First-principles data

Within DFT (r2SCAN), a Be–S defect pair (Be_Ga–S_N) in alpha-GaN (charge 0, Cs symmetry, local vibrational mode: the 4th highest of 5, mostly of atoms other than the defect's Be, in a phonon gap) is found to have a normalized kinetic energy distribution (KED) weight in the mode for a neighboring S atom 2.14 Å away from the defect's Be of 0.73, a fraction of the mode's kinetic energy on a nearby Ga atom (larger contribution of 2 such atoms) of 0.10 and a fraction of the mode's kinetic energy on a nearby Ga atom (smaller contribution of 2 such atoms) of 0.10.